First-principles data

Calculations on YScNi2Ga10 in No. 47 with LDA yield a volume of 15.8 Å³/atom.

With GGA-PBEsol, we obtain for In3P2As in No. 44 a bulk modulus of 63 GPa.